Computed values

We ran r2SCAN + a Boltzmann size-effect model on LuAlSi (Cmcm, No. 63) ((110)-oriented single crystal, current direction [1$\bar{1}$0], completely diffuse boundary scattering at the surfaces) (remark: not checked against measurements; its bulk resistivity comes from a calculation that missed its lab check) and found that its square-wire resistivity at 295 K (5 nm wide) is 85.4 μΩ cm, its square-wire resistivity at 295 K (10 nm wide) is 54.1 μΩ cm and its square-wire resistivity at 295 K (20 nm wide) is 38.4 μΩ cm.